Computed values

1. rutile RuO2: r2SCAN0 spin moment of Ru 1.13 μB
2. layered perovskite Sr2RuO4 in I4/mmm: BEEF-vdW spin moment of Ru 0.75 μB